Relaxed structures from a DFT study of an ordered alloy with Y on 1 of 8 Al sites in AlN (P63mc); wurtzite structure, neutral Al7YN8 cell of symmetry P3m1, in shear on (10-10) along [-12-10]

They can include metastable forms, forms that only their symmetry keeps from distorting, and reference structures, such as a clean host or a free molecule. Many lattices were held, and may come from another functional.

The crystal with its guest (Al7YN8), relaxed in r2SCAN with the lattice free:
{"group": "P3m1", "cell": {"a": 6.398, "c": 5.073}, "sites": [["Al", "1a", 0, 0, 0.5073], ["Al", "3d", 0.3371, 0.1685, 0.006], ["Al", "3d", 0.5055, 0.0109, 0.4977], ["N", "1a", 0, 0, 0.1241], ["N", "1b", "1/3", "2/3", 0.5572], ["N", "3d", 0.3314, 0.1657, 0.6272], ["N", "3d", 0.5183, 0.0366, 0.1316], ["Y", "1b", "1/3", "2/3", 0.0078]]}
